Computed values

CoFe7 in Fm-3m, cubic (lattice parameters set to CoCu7 values) was studied in PBEsol+DMFT, where its max. long-lived d moment (PM state) equals 1.229 μB, its maximum instantaneous local moment of a d shell equals 2.164 μB and its quasiparticle mass enhancement 1/Z equals 2.779.
VPd6Au2 in C2/m, monoclinic was studied in PBEsol+DMFT, where its max. long-lived d moment (PM state) equals 1.654 μB, its maximum instantaneous local moment of a d shell equals 2.403 μB and its quasiparticle mass enhancement 1/Z equals 2.000.
γ-MoNi3 was studied in PBEsol+DMFT, where its max. long-lived d moment (PM state) equals 0.148 μB, its maximum instantaneous local moment of a d shell equals 1.794 μB and its quasiparticle mass enhancement 1/Z equals 1.343.
Within PBEsol+DMFT, ordered Ta0.5Nb0.5Zn3 in P4/mmm, tetragonal is found to have a max. long-lived d moment (PM state) of 0.143 μB, a maximum instantaneous local moment of a d shell of 1.769 μB and a quasiparticle mass enhancement 1/Z of 1.066.
PtCo7 in P-6m2, hexagonal was studied in PBEsol+DMFT, where its max. long-lived d moment (PM state) equals 0.883 μB, its maximum instantaneous local moment of a d shell equals 1.660 μB and its quasiparticle mass enhancement 1/Z equals 2.181.
Within PBEsol+DMFT, Na2ScTiO4 in P2/m, monoclinic ((001) plane strained biaxially by +2.4%, remaining dimensions unchanged) is found to have a max. long-lived d moment (PM state) of 0.941 μB and a maximum instantaneous local moment of a d shell of 1.325 μB.
ScCr4C4 in I4/m was studied in PBEsol+DMFT, where its max. long-lived d moment (PM state) equals 0.235 μB, its maximum instantaneous local moment of a d shell equals 1.860 μB and its quasiparticle mass enhancement 1/Z equals 1.243.
Within PBEsol+DMFT, Ba2CoAuN in P4/mmm (+1% biaxial strain in the (001) plane) is found to have a max. long-lived d moment (PM state) of 1.244 μB, a maximum instantaneous local moment of a d shell of 1.872 μB and a quasiparticle mass enhancement 1/Z of 3.363.